Relaxed structures from a DFT study of these cases:
- N on O's site with added H near the interface of amorphous SiO2 on amorphous InGaZnO4
- N on O's site near the interface of amorphous SiO2 on amorphous InGaZnO4

They can include metastable forms and reference structures, such as a clean host or a free molecule. Learned potentials proposed many of the starting structures, and made any amorphous part.

A periodic cell (Ga20HIn20NO149Si35Zn20, charge +6), relaxed in HSE06:
246
Lattice="11 0 0 0 11 0 0 0 26.3236" pbc="T T T"
Si 9.336 9.996 0.055
Zn 8.761 1.979 0.204
O 7.684 10.015 0.237
O 6.726 1.848 0.314
Zn 0.576 5.752 0.343
O 4.538 10.303 0.333
O 9.931 0.468 0.439
O 1.671 7.406 0.54
Ga 6.207 0.113 0.631
O 1.928 2.367 0.576
O 4.656 3.676 0.564
O 1.835 10.27 0.631
In 5.464 5.773 0.912
O 9.681 5.813 1.101
O 6.826 7.359 1.054
O 10.049 8.948 1.077
In 0.781 0.864 1.441
Zn 3.011 3.627 1.728
O 9.243 2.937 1.849
Ga 0.957 8.723 1.779
In 8.768 7.468 1.867
O 1.158 4.707 2.033
O 6.081 0.014 2.442
Zn 4.467 9.682 2.478
Ga 10.66 3.75 2.601
O 4.326 5.569 2.618
O 2.601 8.661 2.804
Zn 7.893 2.361 3.005
O 0.575 10.416 2.963
O 10.942 7.536 3.07
O 0.594 2.189 3.257
O 3.522 0.138 3.379
O 3.52 2.993 3.52
O 6.219 2.995 3.484
Zn 3.651 7.177 3.541
Zn 0.89 5.941 3.561
O 8.179 8.547 3.596
Zn 7.384 10.302 3.679
Ga 5.367 4.593 3.79
O 6.924 5.676 3.882
In 5.015 1.384 3.986
O 5.108 8.412 4.037
Ga 2.138 10.141 4.007
O 8.527 0.889 4.105
O 10.255 4.543 4.262
In 10.563 0.717 4.518
Ga 2.116 2.404 4.483
Zn 6.761 7.488 4.643
O 2.337 6.287 4.823
In 9.93 8.235 4.763
In 8.389 4.976 5.117
O 6.202 0.018 5.174
O 1.709 0.774 5.256
O 4.764 4.928 5.535
O 10.764 9.926 5.495
O 2.531 9.19 5.582
Zn 5.043 9.482 5.688
O 1.692 3.671 5.787
O 8.65 6.94 5.837
O 4.698 2.133 6.069
Zn 10.792 3.582 6.101
In 7.739 1.08 6.242
O 7.381 3.318 6.181
Ga 2.988 4.964 6.163
Ga 1.906 7.588 6.151
O 9.918 1.798 6.295
O 0.132 7.42 6.381
Ga 5.513 3.672 6.691
O 6.141 8.011 6.705
O 8.282 10.035 6.892
O 9.47 4.728 7.078
In 2.035 10.65 7.06
O 2.966 6.565 7.316
O 4.269 10.215 7.347
Zn 10.079 10.163 7.253
Ga 9.876 6.558 7.436
Ga 4.683 0.998 7.514
Zn 4.812 7.111 7.666
O 3.629 4.058 7.785
Ga 7.464 8.679 7.813
O 6.44 1.163 8.03
Ga 8.053 3.85 7.991
O 2.936 1.239 8.198
O 6.277 4.464 8.215
O 0.362 0.025 8.267
Zn 10.416 1.709 8.288
O 2.062 8.927 8.508
Ga 2.408 2.934 8.595
O 8.55 7.333 8.585
O 0.598 3.242 8.704
O 8.651 2.314 8.798
O 0.224 6.144 8.764
In 2.089 6.947 9.357
In 3.936 9.657 9.433
Zn 4.744 4.432 9.505
O 4.609 7.766 9.457
O 7.233 9.567 9.463
Ga 6.675 0.345 9.693
Ga 10.782 4.608 9.685
O 8.87 4.718 9.819
Zn 0.937 9.749 9.941
O 4.89 0.363 10.094
Ga 8.131 6.402 10.223
O 3.203 3.056 10.297
O 3.522 5.735 10.463
O 10.381 10.547 10.692
In 8.201 2.798 10.812
O 6.018 3.302 10.755
O 6.491 6.164 10.896
In 8.738 9.399 10.921
O 2.586 10.257 10.972
O 1.336 7.976 11.074
O 7.7 0.778 11.162
In 3.255 1.204 11.2
Ga 4.869 6.897 11.178
O 0.651 4.978 11.258
O 9.203 7.332 11.415
O 10.025 2.625 11.569
Zn 2.569 4.385 11.553
Ga 10.679 0.941 11.874
N 5.761 3.41 11.994
O 1.36 1.614 12.147
O 4.581 8.472 12.204
In 0.195 6.799 12.361
O 6.759 3.315 12.681
In 2.526 8.961 12.685
O 7.714 9.272 12.654
Zn 0.135 3.762 12.811
O 4.446 5.872 13.105
Zn 7.853 0.384 13.226
O 3.654 1.009 13.194
O 9.869 0.011 13.309
Ga 5.994 8.981 13.259
O 2.271 4.396 13.441
O 2.118 7.037 13.522
Zn 8.562 7.694 13.493
O 10.213 5.38 13.607
H 5.22 5.59 13.635
O 10.398 8.364 13.611
O 6.011 10.791 13.61
O 1.262 10.201 13.901
Si 3.006 5.74 13.983
In 1.765 1.37 14.213
Si 10.681 9.85 14.166
Si 4.744 0.536 14.287
O 10.927 2.499 14.274
O 6.614 7.605 14.316
O 8.185 1.913 14.5
O 3.954 10.213 14.932
O 6.4 5.076 14.999
O 5.169 1.823 15.073
Si 9.6 2.406 15.176
Si 9.809 5.366 15.179
O 8.627 6.501 15.292
In 6.639 3.113 15.353
O 3.454 5.729 15.523
Si 6.972 6.5 15.464
O 9.131 3.933 15.6
O 10.158 9.965 15.685
O 2.358 1.742 16.049
O 0.08 5.66 16.09
O 9.971 1.486 16.426
Si 4.11 9.892 16.543
O 4.365 8.348 16.814
O 5.489 10.653 16.845
Si 9.613 10.96 16.847
O 6.604 6.978 16.939
O 8.007 10.89 16.94
O 4.609 3.859 16.981
Si 3.609 5.165 17.04
O 2.847 10.479 17.322
Si 2.564 1.085 17.488
O 6.435 2.018 17.489
O 2.123 4.837 17.574
Si 0.615 5.452 17.612
Si 6.658 0.36 17.663
Si 5.313 7.468 17.803
Si 5.04 2.743 18.084
O 4.378 6.172 18.051
O 3.883 1.671 18.243
O 10.306 10.655 18.249
O 0.629 6.919 18.279
O 10.598 4.451 18.362
O 1.335 1.327 18.464
O 5.891 8.289 19.076
Si 0.015 0.781 19.187
O 6.556 10.903 19.196
O 9.992 2.022 19.344
O 5.462 3.419 19.458
Si 10.346 3.557 19.691
Si 1.129 7.385 19.739
O 2.623 8.015 19.658
Si 5.876 9.659 19.998
O 4.312 9.913 20.291
O 0.173 8.5 20.407
O 9.097 4.153 20.543
O 3.179 4.3 20.466
O 0.391 0.135 20.594
O 0.705 3.533 20.562
Si 4.74 4.052 20.747
O 1.185 6.081 20.684
Si 3.325 8.791 20.897
O 5.437 5.487 21.032
Si 1.735 4.632 21.095
Si 0.643 9.745 21.344
O 6.582 9.572 21.441
O 4.093 7.699 21.823
O 2.192 9.537 21.756
O 4.907 3.056 22.002
Si 8.774 3.974 22.107
Si 5.024 6.465 22.242
O 7.505 3.035 22.405
O 1.847 4.64 22.711
O 10.833 9.8 22.718
O 6.038 0.848 22.775
O 10.13 3.429 22.808
O 8.496 5.412 22.82
O 8.864 8.066 22.766
Si 6.715 10.387 22.849
Si 6.088 2.442 22.904
O 6.381 7.047 22.879
O 8.313 10.627 23.055
Si 7.937 6.851 23.228
Si 9.412 9.488 23.33
O 4.298 5.525 23.367
Si 2.876 4.959 23.889
O 6.091 9.626 24.133
Si 10.543 3.393 24.355
O 5.786 2.881 24.452
O 0.672 2.259 24.622
O 2.952 3.57 24.755
O 2.348 6.185 24.837
O 7.913 6.869 24.872
O 9.651 9.429 24.929
O 2.907 8.968 25.041
O 2.906 0.794 25.07
O 9.098 3.109 25.096
O 10.867 4.836 25.068
Si 2.163 2.249 25.266
In 6.39 8.262 25.543
In 8.769 5.146 25.703
Si 2.849 7.474 25.693
Si 3.057 10.37 25.865
Si 5.936 3.18 26.013
O 4.424 7.207 26.116
O 6.883 4.493 26.305

A periodic cell (Ga20HIn20NO149Si35Zn20, charge +5, net moment 1 μB), relaxed in HSE06:
246
Lattice="11 0 0 0 11 0 0 0 26.3236" pbc="T T T"
Si 9.336 9.985 0.06
Zn 8.753 1.969 0.22
O 7.685 9.998 0.242
O 6.718 1.834 0.293
O 4.531 10.299 0.341
Zn 0.573 5.743 0.373
O 9.923 0.458 0.458
O 4.645 3.659 0.549
Ga 6.205 0.099 0.629
O 1.91 2.357 0.586
O 1.672 7.397 0.553
O 1.827 10.263 0.644
In 5.457 5.755 0.9
O 9.676 5.806 1.125
O 6.829 7.336 1.052
O 10.05 8.931 1.073
In 0.772 0.853 1.466
Zn 3.005 3.617 1.732
Ga 0.96 8.709 1.801
O 9.237 2.949 1.851
In 8.764 7.464 1.891
O 1.159 4.705 2.05
O 6.089 0.012 2.44
Zn 4.486 9.674 2.504
Ga 10.658 3.75 2.617
O 4.348 5.566 2.619
O 2.611 8.656 2.812
Zn 7.902 2.366 3.024
O 0.57 10.399 2.983
O 10.945 7.53 3.079
O 0.581 2.181 3.262
O 3.526 0.135 3.371
O 3.505 2.978 3.511
O 6.217 3.002 3.463
Zn 0.872 5.926 3.614
Zn 3.664 7.17 3.552
O 8.191 8.561 3.605
Zn 7.382 10.309 3.699
Ga 5.409 4.615 3.793
O 6.965 5.685 3.892
In 5.009 1.394 3.985
O 5.125 8.405 4.048
Ga 2.147 10.142 4.013
O 8.535 0.896 4.115
O 10.277 4.55 4.275
Ga 2.107 2.413 4.488
In 10.566 0.722 4.554
Zn 6.787 7.493 4.685
O 2.358 6.288 4.824
In 9.948 8.252 4.776
In 8.422 4.986 5.148
O 6.194 0.025 5.172
O 1.711 0.777 5.252
O 4.774 4.943 5.519
O 10.784 9.931 5.537
O 2.547 9.197 5.586
Zn 5.041 9.471 5.71
O 1.698 3.683 5.787
O 8.659 6.964 5.842
O 4.717 2.159 6.046
In 7.727 1.114 6.246
O 7.39 3.339 6.196
Zn 10.821 3.575 6.216
Ga 3.006 4.968 6.17
Ga 1.941 7.589 6.165
O 9.912 1.801 6.325
O 0.164 7.378 6.342
Ga 5.522 3.701 6.695
O 6.145 8.003 6.722
O 8.278 10.058 6.864
O 9.477 4.758 7.097
In 2.023 10.652 7.068
O 3.003 6.563 7.316
O 4.279 10.229 7.349
Zn 10.057 10.227 7.277
Ga 4.676 1.017 7.488
Ga 9.908 6.587 7.452
Zn 4.9 7.004 7.727
O 3.659 4.049 7.782
Ga 7.47 8.705 7.804
O 6.43 1.2 8.005
Ga 8.044 3.915 8.042
O 2.93 1.259 8.141
O 6.284 4.622 8.152
O 0.356 0.07 8.277
Zn 10.367 1.728 8.364
O 2.059 8.95 8.501
Ga 2.401 2.939 8.582
O 0.581 3.284 8.64
O 8.584 7.384 8.58
O 8.615 2.366 8.843
O 0.257 6.173 8.77
In 2.148 6.959 9.359
O 7.207 9.601 9.431
In 3.953 9.673 9.436
Zn 4.798 4.385 9.543
O 4.536 7.749 9.466
Ga 6.678 0.409 9.677
Ga 10.783 4.633 9.683
O 8.875 4.769 9.817
Zn 0.968 9.767 9.957
O 4.9 0.374 10.088
Ga 8.153 6.456 10.229
O 3.135 3.04 10.282
O 3.546 5.702 10.464
O 5.997 3.161 10.556
O 10.415 10.565 10.686
In 8.12 2.845 10.897
O 6.511 6.231 10.887
In 8.721 9.482 10.895
O 2.614 10.305 10.984
O 7.783 0.722 11.114
O 1.375 7.989 11.069
Ga 4.863 6.879 11.202
In 3.345 1.249 11.27
O 0.656 4.992 11.253
O 9.226 7.396 11.405
O 10.008 2.65 11.537
Zn 2.579 4.374 11.554
N 5.558 3.115 11.84
Ga 10.692 0.974 11.853
O 1.37 1.647 12.159
O 4.582 8.489 12.188
In 0.203 6.824 12.344
O 6.657 3.124 12.59
O 7.715 9.299 12.64
In 2.538 8.983 12.679
Zn 0.132 3.768 12.794
O 4.447 5.905 13.089
Zn 7.855 0.392 13.172
Ga 5.989 9.019 13.234
O 9.896 0.023 13.286
O 3.635 1.02 13.28
O 2.28 4.416 13.438
O 2.12 7.06 13.525
Zn 8.572 7.741 13.479
O 10.216 5.404 13.585
H 5.234 5.631 13.618
O 10.416 8.375 13.618
O 5.991 10.831 13.555
O 1.282 10.208 13.912
Si 3.01 5.762 13.975
In 1.738 1.383 14.228
Si 10.697 9.868 14.155
Si 4.754 0.528 14.334
O 10.93 2.536 14.29
O 6.612 7.698 14.34
O 8.222 1.915 14.408
In 6.586 3.171 14.811
O 6.355 5.155 14.853
O 4.009 10.186 14.977
O 5.243 1.76 15.182
Si 9.581 2.429 15.162
Si 9.789 5.382 15.15
O 8.606 6.519 15.257
Si 6.949 6.532 15.423
O 9.091 3.957 15.541
O 3.462 5.73 15.515
O 10.167 9.995 15.67
O 2.37 1.742 16.054
O 0.047 5.662 16.086
O 9.925 1.509 16.419
Si 4.116 9.87 16.595
Si 9.598 10.973 16.835
O 4.608 3.832 16.943
O 6.568 6.929 16.918
O 4.327 8.319 16.868
O 8.003 10.851 16.949
Si 3.612 5.123 17.02
O 5.492 10.592 16.952
O 2.84 10.483 17.336
Si 2.578 1.095 17.497
O 2.11 4.807 17.535
O 6.455 1.946 17.622
Si 0.611 5.434 17.593
Si 6.677 0.328 17.724
Si 5.295 7.416 17.815
Si 5.077 2.729 18.052
O 4.359 6.123 18.06
O 10.318 10.666 18.226
O 3.882 1.689 18.253
O 0.643 6.896 18.276
O 10.597 4.441 18.36
O 1.338 1.345 18.464
O 5.894 8.201 19.106
Si 0.02 0.783 19.174
O 6.644 10.793 19.245
O 9.99 2.017 19.35
O 5.434 3.478 19.421
Si 10.343 3.55 19.689
Si 1.126 7.366 19.736
O 2.628 7.973 19.676
Si 5.9 9.581 20.014
O 4.332 9.864 20.285
O 0.174 8.5 20.381
O 9.097 4.146 20.546
O 3.17 4.34 20.494
O 0.392 0.132 20.582
O 0.701 3.529 20.567
Si 4.736 4.068 20.728
O 1.143 6.08 20.707
Si 3.328 8.766 20.903
Si 1.716 4.636 21.109
O 5.447 5.491 21.062
Si 0.642 9.739 21.325
O 6.559 9.494 21.485
O 2.19 9.531 21.742
O 4.079 7.685 21.861
O 4.91 3.045 21.967
Si 8.765 3.965 22.106
Si 5.014 6.452 22.274
O 7.505 3.016 22.407
O 6.029 0.828 22.746
O 1.819 4.635 22.727
O 10.825 9.783 22.697
O 10.12 3.433 22.82
O 8.473 5.405 22.808
O 8.849 8.056 22.776
Si 6.077 2.424 22.88
Si 6.705 10.367 22.853
O 6.359 7.031 22.952
O 8.305 10.618 23.043
Si 7.931 6.838 23.247
Si 9.407 9.483 23.324
O 4.282 5.498 23.382
Si 2.854 4.948 23.901
O 6.095 9.643 24.167
O 5.764 2.855 24.431
Si 10.532 3.386 24.367
O 0.657 2.245 24.626
O 2.929 3.559 24.764
O 2.336 6.181 24.845
O 7.943 6.86 24.89
O 9.656 9.445 24.923
O 2.893 0.785 25.08
O 9.089 3.098 25.108
O 10.863 4.822 25.092
O 2.897 8.962 25.053
Si 2.144 2.236 25.277
In 6.397 8.246 25.545
In 8.768 5.131 25.735
Si 2.843 7.466 25.701
Si 3.05 10.362 25.881
Si 5.921 3.161 25.991
O 4.421 7.196 26.111
O 6.865 4.479 26.276

A periodic cell (Ga20HIn20NO149Si35Zn20, charge +4, net moment 2 μB), relaxed in HSE06:
246
Lattice="11 0 0 0 11 0 0 0 26.3236" pbc="T T T"
Si 9.351 10.029 0.086
O 7.692 10.049 0.236
O 6.735 1.866 0.33
Zn 8.783 2.026 0.297
O 4.586 10.303 0.326
O 9.951 0.494 0.493
Zn 0.531 5.754 0.454
O 1.652 7.407 0.541
O 1.914 2.392 0.628
O 4.647 3.672 0.569
Ga 6.226 0.14 0.695
O 1.867 10.291 0.686
In 5.462 5.787 0.931
O 9.627 5.865 1.071
O 6.802 7.394 1.083
O 10.05 8.968 1.096
In 0.812 0.854 1.538
Zn 3.001 3.674 1.788
Ga 0.964 8.69 1.842
O 9.263 2.939 1.948
In 8.755 7.497 1.901
O 1.137 4.725 2.115
O 6.107 10.986 2.495
O 4.33 5.533 2.62
Zn 4.505 9.622 2.554
Ga 10.706 3.704 2.716
O 2.622 8.63 2.819
O 0.585 10.37 3.041
Zn 7.948 2.322 3.132
O 10.923 7.505 3.053
O 0.617 2.139 3.336
O 3.524 0.116 3.352
O 3.516 2.946 3.517
O 6.236 2.951 3.461
Zn 3.647 7.138 3.626
O 8.187 8.555 3.625
Ga 5.401 4.557 3.78
Zn 0.845 5.94 3.755
Zn 7.354 10.274 3.81
O 6.956 5.638 3.879
In 5.025 1.347 3.991
O 5.141 8.366 4.05
Ga 2.183 10.104 4.054
O 8.546 0.835 4.21
O 10.268 4.531 4.333
In 10.6 0.663 4.646
Ga 2.173 2.364 4.569
Zn 6.783 7.443 4.719
In 9.946 8.207 4.774
O 2.369 6.318 4.868
In 8.385 4.96 5.179
O 1.748 0.722 5.318
O 6.156 10.966 5.278
O 4.761 4.897 5.485
O 2.648 9.168 5.601
O 10.782 9.846 5.622
O 1.727 3.665 5.817
O 8.599 6.962 5.83
Zn 4.956 9.341 5.785
O 4.624 2.13 5.978
Ga 3.001 5.003 6.145
O 7.328 3.296 6.249
Zn 10.839 3.584 6.239
O 0.165 7.119 6.15
In 7.755 1.086 6.348
O 9.942 1.798 6.344
Ga 1.903 7.658 6.393
Ga 5.45 3.673 6.711
O 6.104 7.926 6.739
O 9.443 4.742 7.087
O 8.31 10.099 7.08
In 2.082 10.584 7.165
O 3.078 6.49 7.327
Ga 4.654 0.941 7.366
Ga 9.941 6.558 7.425
Zn 10.133 10.135 7.394
O 4.287 10.14 7.495
O 3.761 3.999 7.787
Zn 5.107 6.647 7.827
Ga 7.43 8.652 7.792
O 6.338 1.226 7.982
O 6.261 4.857 8.018
Ga 7.984 3.942 8.063
O 1.625 8.682 8.112
O 2.983 1.236 8.167
O 0.41 0.104 8.345
Zn 10.377 1.742 8.368
O 8.657 7.413 8.548
Ga 2.472 2.935 8.568
O 0.643 3.278 8.6
O 0.315 6.144 8.708
O 8.609 2.369 8.81
In 2.238 6.948 9.307
O 4.358 7.649 9.427
O 6.851 9.303 9.441
Ga 10.836 4.632 9.617
In 4.654 9.623 9.586
Zn 4.956 4.294 9.683
O 8.921 4.813 9.742
Ga 6.504 1.273 9.828
Zn 0.936 9.642 9.838
O 6.306 3.06 10.185
Ga 8.152 6.489 10.171
O 3.149 2.972 10.308
O 4.997 0.438 10.374
O 3.58 5.586 10.483
O 10.321 10.4 10.631
O 6.445 6.183 10.652
In 8.419 9.7 10.73
O 2.706 10.097 10.698
In 8.233 3.08 10.942
O 1.336 7.93 10.984
O 7.795 0.814 11.13
In 3.165 1.086 11.121
O 0.639 4.957 11.233
Ga 4.839 6.81 11.175
O 10.115 2.596 11.409
O 9.171 7.324 11.421
Zn 2.545 4.318 11.532
Ga 10.591 0.855 11.748
O 1.306 1.396 12.076
O 4.614 8.467 12.116
In 0.14 6.805 12.273
In 2.51 8.937 12.52
O 7.666 9.304 12.565
N 7.424 4.161 12.662
Zn 0.088 3.744 12.759
O 6.339 3.699 13.027
O 4.451 5.906 13.091
Zn 7.808 0.409 13.181
O 3.598 0.931 13.157
Ga 5.992 8.969 13.233
Zn 8.526 7.68 13.305
O 9.837 10.982 13.258
O 2.286 4.375 13.421
O 2.12 7.032 13.433
O 10.267 5.373 13.596
H 5.218 5.569 13.585
O 10.358 8.307 13.614
O 5.985 10.765 13.645
O 1.237 10.115 13.824
Si 2.985 5.742 13.936
In 1.693 1.268 14.142
Si 10.644 9.807 14.1
O 10.879 2.454 14.195
O 6.658 7.554 14.226
Si 4.686 0.502 14.268
O 8.131 1.926 14.457
O 3.911 10.187 14.943
O 5.092 1.768 15.101
Si 9.557 2.41 15.116
In 6.53 3.135 15.227
Si 9.823 5.37 15.152
O 6.358 5.131 15.3
O 8.658 6.505 15.301
O 3.413 5.737 15.487
Si 7.021 6.56 15.49
O 9.152 3.936 15.558
O 10.153 9.979 15.636
O 2.249 1.703 15.99
O 0.087 5.644 16.093
O 9.912 1.492 16.379
Si 4.039 9.877 16.548
Si 9.567 10.962 16.784
O 4.536 3.811 16.937
O 6.653 7.243 16.892
O 4.254 8.335 16.863
O 5.429 10.594 16.897
O 7.959 10.869 16.887
Si 3.623 5.17 16.993
O 2.764 10.473 17.306
Si 2.487 1.081 17.436
O 6.379 1.977 17.479
Si 6.623 0.336 17.64
O 2.144 4.893 17.593
Si 0.617 5.456 17.608
Si 5.318 7.507 17.775
Si 4.985 2.706 18.037
O 4.489 6.132 17.975
O 3.807 1.655 18.198
O 10.238 10.671 18.207
O 0.597 6.924 18.284
O 1.268 1.346 18.427
O 10.62 4.45 18.389
O 5.849 8.28 19.102
Si 10.958 0.782 19.15
O 6.568 10.885 19.184
O 9.951 2.032 19.359
O 5.402 3.38 19.421
Si 10.335 3.559 19.71
Si 1.116 7.372 19.738
O 2.606 8.011 19.651
Si 5.867 9.662 19.993
O 4.302 9.923 20.301
O 0.155 8.476 20.42
O 0.353 0.112 20.544
O 3.15 4.251 20.472
O 0.681 3.513 20.601
O 9.104 4.172 20.584
Si 4.717 4.02 20.721
O 1.184 6.063 20.676
Si 3.313 8.792 20.886
O 5.392 5.469 20.986
Si 1.721 4.614 21.109
Si 0.621 9.743 21.326
O 6.582 9.587 21.432
O 2.173 9.545 21.734
O 4.069 7.689 21.81
O 4.923 3.047 21.989
Si 8.784 3.988 22.151
Si 5.01 6.45 22.204
O 7.51 3.051 22.435
O 1.847 4.646 22.721
O 10.822 9.818 22.706
O 6.044 0.852 22.788
O 6.392 7.035 22.771
O 8.871 8.074 22.806
Si 6.712 10.385 22.848
Si 6.09 2.447 22.919
O 10.131 3.439 22.86
O 8.511 5.424 22.88
O 8.308 10.633 23.062
Si 7.912 6.87 23.237
O 4.306 5.515 23.348
Si 9.414 9.506 23.354
Si 2.876 4.981 23.898
O 6.085 9.586 24.099
Si 10.547 3.409 24.412
O 5.777 2.882 24.463
O 0.679 2.273 24.659
O 2.935 3.604 24.786
O 2.358 6.238 24.797
O 7.825 6.894 24.873
O 9.676 9.485 24.948
O 2.922 0.828 25.125
O 10.876 4.854 25.111
O 2.904 9.001 25.077
O 9.103 3.122 25.151
Si 2.162 2.277 25.325
In 6.347 8.321 25.604
In 8.748 5.184 25.685
Si 2.833 7.495 25.706
Si 3.077 10.395 25.914
Si 5.931 3.188 26.029
O 4.407 7.218 26.132
O 6.869 4.512 26.296

A periodic cell (Ga20HIn20NO149Si35Zn20, charge +4, net moment 2 μB), relaxed in HSE06:
246
Lattice="11 0 0 0 11 0 0 0 26.3236" pbc="T T T"
Si 9.341 10.022 0.087
O 7.681 10.039 0.234
O 6.724 1.858 0.328
Zn 8.771 2.015 0.297
O 4.572 10.293 0.322
O 9.937 0.486 0.501
Zn 0.513 5.743 0.479
O 1.631 7.399 0.547
O 1.908 2.399 0.637
O 4.635 3.657 0.573
Ga 6.211 0.132 0.69
O 1.851 10.293 0.688
In 5.439 5.777 0.925
O 9.608 5.847 1.093
O 6.791 7.375 1.087
O 10.031 8.954 1.097
In 0.802 0.861 1.541
Zn 2.984 3.672 1.807
Ga 0.933 8.686 1.849
O 9.229 2.937 1.95
In 8.742 7.484 1.92
O 1.092 4.718 2.153
O 6.085 10.985 2.487
O 4.3 5.518 2.613
Zn 4.484 9.614 2.554
Ga 10.648 3.707 2.754
O 2.583 8.619 2.827
O 0.566 10.376 3.032
Zn 7.909 2.312 3.119
O 10.878 7.503 3.071
O 0.579 2.142 3.348
O 3.501 0.102 3.351
O 3.479 2.938 3.537
O 6.208 2.941 3.5
Zn 3.611 7.127 3.63
O 8.154 8.528 3.647
Ga 5.365 4.55 3.785
Zn 0.799 5.939 3.771
Zn 7.324 10.253 3.792
O 6.922 5.615 3.942
In 4.986 1.34 4.01
O 5.107 8.353 4.04
Ga 2.156 10.096 4.059
O 8.525 0.819 4.192
O 10.186 4.514 4.38
In 10.581 0.643 4.636
Ga 2.124 2.376 4.586
Zn 6.743 7.431 4.732
In 9.901 8.178 4.813
O 2.322 6.324 4.879
O 1.73 0.721 5.324
In 8.305 4.928 5.296
O 6.129 10.951 5.251
O 4.687 4.898 5.469
O 2.639 9.164 5.606
O 10.806 9.818 5.592
O 1.661 3.669 5.84
Zn 4.932 9.35 5.777
O 8.573 6.938 5.887
O 4.605 2.131 6.009
Ga 2.94 5.011 6.157
O 0.132 7.101 6.192
In 7.757 1.05 6.303
O 9.911 1.772 6.337
Zn 10.758 3.583 6.251
O 7.262 3.272 6.361
Ga 1.867 7.667 6.403
Ga 5.393 3.715 6.713
O 6.089 7.96 6.726
O 8.346 10.036 7.015
O 9.366 4.693 7.2
In 2.095 10.586 7.165
O 3.05 6.506 7.337
Ga 4.654 0.94 7.391
Zn 10.16 10.095 7.37
Ga 9.907 6.511 7.461
O 4.264 10.141 7.505
O 3.696 4.006 7.779
Zn 5.077 6.686 7.807
Ga 7.436 8.641 7.782
O 6.388 1.067 7.916
O 6.168 4.978 7.98
O 1.61 8.685 8.125
O 2.979 1.24 8.194
Ga 7.839 3.853 8.234
O 0.415 0.085 8.328
Zn 10.365 1.706 8.363
Ga 2.431 2.93 8.572
O 8.634 7.394 8.582
O 0.611 3.244 8.677
O 0.289 6.127 8.751
O 8.637 2.279 8.889
In 2.233 6.966 9.315
O 4.399 7.687 9.445
O 6.897 9.338 9.437
Zn 4.887 4.279 9.64
In 4.702 9.672 9.603
Ga 6.653 1.271 9.711
Ga 10.801 4.617 9.664
O 6.478 3.161 9.783
Zn 0.972 9.697 9.848
O 8.89 4.784 9.876
Ga 8.165 6.506 10.21
O 5.059 0.552 10.283
O 3.188 3.022 10.291
O 3.593 5.625 10.489
In 8.481 9.698 10.719
O 2.755 10.152 10.708
O 10.359 10.471 10.651
O 6.515 6.194 10.851
O 1.358 7.977 10.99
O 7.804 0.836 11.135
In 3.23 1.139 11.119
In 8.151 3.083 11.09
Ga 4.866 6.834 11.181
O 0.652 4.978 11.258
O 9.205 7.398 11.419
Zn 2.567 4.351 11.538
O 10.026 2.659 11.602
Ga 10.609 0.921 11.777
O 1.331 1.483 12.06
O 4.638 8.515 12.11
O 5.407 3.426 12.272
In 0.161 6.839 12.277
In 2.542 8.972 12.517
O 7.691 9.364 12.553
N 6.557 3.373 12.664
Zn 0.157 3.797 12.824
O 4.456 5.984 13.129
Zn 7.846 0.417 13.166
O 3.624 0.962 13.157
Ga 6.011 9.028 13.216
O 9.884 0.017 13.282
Zn 8.557 7.765 13.316
O 2.291 4.426 13.428
O 2.114 7.078 13.448
O 10.224 5.409 13.592
H 5.224 5.665 13.649
O 10.39 8.34 13.635
O 6.01 10.816 13.64
O 1.278 10.15 13.821
Si 2.991 5.793 13.951
In 1.731 1.296 14.137
Si 10.69 9.841 14.116
Si 4.717 0.552 14.274
O 10.96 2.513 14.272
O 6.704 7.667 14.255
O 8.218 1.931 14.422
O 3.94 10.243 14.95
In 6.614 3.175 15.027
O 6.369 5.168 14.974
O 5.148 1.832 15.083
Si 9.61 2.428 15.141
Si 9.812 5.393 15.159
O 8.65 6.518 15.332
Si 7.01 6.566 15.429
O 9.127 3.952 15.542
O 3.406 5.769 15.507
O 10.208 10.012 15.653
O 2.306 1.706 15.986
O 0.084 5.636 16.093
O 9.931 1.519 16.414
Si 4.085 9.908 16.548
O 4.303 8.358 16.825
Si 9.606 10.979 16.806
O 4.602 3.873 16.927
O 6.591 7.071 16.884
O 5.477 10.624 16.88
O 8.002 10.87 16.909
Si 3.608 5.172 17.004
O 2.822 10.495 17.332
Si 2.535 1.105 17.442
O 6.43 1.989 17.495
O 2.131 4.837 17.576
Si 0.618 5.439 17.609
Si 6.661 0.357 17.65
Si 5.296 7.487 17.772
Si 5.046 2.744 18.012
O 4.394 6.168 18.018
O 3.851 1.708 18.18
O 10.291 10.677 18.219
O 0.628 6.91 18.277
O 1.31 1.365 18.429
O 10.607 4.451 18.392
O 5.874 8.278 19.069
Si 0.007 0.791 19.16
O 6.589 10.878 19.187
O 9.981 2.026 19.368
O 5.435 3.418 19.408
O 2.623 8.013 19.649
Si 10.341 3.558 19.719
Si 1.134 7.373 19.732
Si 5.886 9.65 19.983
O 4.321 9.908 20.295
O 0.173 8.483 20.406
O 3.166 4.26 20.47
O 0.405 0.12 20.552
O 0.694 3.523 20.599
O 9.107 4.16 20.593
Si 4.736 4.026 20.715
O 1.198 6.07 20.678
Si 3.329 8.785 20.89
O 5.411 5.47 21.003
Si 1.737 4.62 21.108
Si 0.642 9.74 21.327
O 6.594 9.565 21.427
O 2.19 9.532 21.743
O 4.08 7.681 21.815
O 4.934 3.037 21.973
Si 8.786 3.981 22.16
Si 5.019 6.446 22.221
O 7.515 3.04 22.448
O 1.855 4.646 22.719
O 10.827 9.812 22.698
O 6.046 0.838 22.774
O 6.395 7.033 22.799
O 8.88 8.066 22.811
Si 6.717 10.371 22.842
Si 6.09 2.433 22.914
O 10.136 3.438 22.869
O 8.509 5.418 22.884
O 8.312 10.624 23.053
Si 7.92 6.865 23.25
O 4.309 5.51 23.362
Si 9.421 9.502 23.352
Si 2.874 4.981 23.904
O 6.092 9.578 24.097
Si 10.543 3.406 24.424
O 5.761 2.861 24.457
O 0.673 2.271 24.672
O 2.929 3.604 24.791
O 2.349 6.237 24.797
O 7.84 6.894 24.886
O 9.68 9.491 24.947
O 2.914 0.829 25.132
O 10.869 4.849 25.128
O 2.882 8.997 25.081
O 9.095 3.116 25.155
Si 2.158 2.278 25.334
In 6.345 8.312 25.607
In 8.737 5.174 25.701
Si 2.814 7.492 25.713
Si 3.061 10.392 25.917
Si 5.915 3.177 26.023
O 4.39 7.219 26.139
O 6.848 4.507 26.282
